Q: What does r2SCAN give for Sr4In6O12Te (space group I-43m)?
A: The static dielectric constant is 9.

Task: estimate the PBEsol result for NaCl-type MgSe.
Answer: static dielectric constant 17

Q: What does r2SCAN give for Cl6CsNaSr2 (space group R3, rhombohedral) (on the lattice of NaSr2TlCl6)?
A: The static dielectric constant is 7.

Q: What does PBEsol give for BeCdSe2 (space group Cm, monoclinic)?
A: The static dielectric constant is 10.

Q: What does PBEsol give for Ge2SSe3 (space group C2)?
A: The static dielectric constant is 11.

Q: What does r2SCAN+D3(BJ) give for ordered Mg0.8Zn0.2S (space group I4/m, tetragonal)?
A: The static dielectric constant is 24.

Task: estimate the r2SCAN result for Mg4AlGa3As4O4 (space group P1).
Answer: static dielectric constant 12

Task: estimate the PBEsol result for CaCl2Cs2I2 (space group I4/mmm, tetragonal).
Answer: static dielectric constant 7

Task: estimate the PBEsol result for SrAg6F8 (space group R-3) (+3% uniaxial strain along [1-100]) (remark: doubtful).
Answer: static dielectric constant 12

Task: estimate the PBEsol result for CdNaRbTe2 (space group I-4m2, tetragonal) (remark: doubtful).
Answer: static dielectric constant 14

Q: What does r2SCAN give for Cs3NaMoWO8 (space group P3m1)?
A: The static dielectric constant is 8.

Q: What does r2SCAN give for La2MgO6Ti (space group C2/m, monoclinic) (+2.4% uniaxial strain along [001], other dimensions held)?
A: The static dielectric constant is 40.
Experiment gives unstrained La2MgO6Ti (P21/c) a static permittivity of 29 (ceramic, microwave frequency).

Q: What does PBEsol give for LuO6SbTi (space group P312, trigonal)?
A: The static dielectric constant is 22.

Q: What does r2SCAN give for SrPo (space group Fm-3m)?
A: The static dielectric constant is 11.

Q: What does PBEsol give for BCa2HN2 (space group R-3m, rhombohedral)?
A: The static dielectric constant is 10.

Task: estimate the PBEsol result for Cd2Rb2S4Sr (space group C2/m, monoclinic) (+2% biaxial strain in the (001) plane, other dimensions held).
Answer: static dielectric constant 12

Q: What does PBEsol give for hexagonal CdTe (remark: doubtful)?
A: The static dielectric constant is 11.
Experimentally, CdTe (zincblende, F-43m) has a static permittivity of 10.2 (300 K).

Q: What does r2SCAN give for Br4ClILa2 (space group Amm2, orthorhombic) (+1.2% shear strain between [010] and [100])?
A: The static dielectric constant is 9.

Task: estimate the r2SCAN result for BeSSe5Zn5 (space group Pm, monoclinic) (at 1.5 GPa).
Answer: static dielectric constant 9

Task: estimate the r2SCAN+D3(BJ) result for LaYO3 (space group P-6m2).
Answer: static dielectric constant 13
In experiments on LaYO3 (Pnma), the static permittivity is 29 (film, La2O3 and Y2O3 combined 1:1).

Task: estimate the r2SCAN result for Al3As3In2P2 (space group R3m, rhombohedral) (at 1.5 GPa).
Answer: static dielectric constant 11

Q: What does r2SCAN give for Cu2ZnSiS4 (space group Pc) (+0.75% biaxial strain in the (001) plane)?
A: The static dielectric constant is 9.

Q: What does r2SCAN give for PbCd2STe2 (space group P3m1)?
A: The static dielectric constant is 12.

Task: estimate the PBEsol result for tetragonal O3PbTi (space group P4mm, tetragonal) (remark: doubtful: two programs disagree under PBEsol).
Answer: static dielectric constant 62
Experiment gives it a static permittivity of 200 (tetragonal perovskite, 298 K).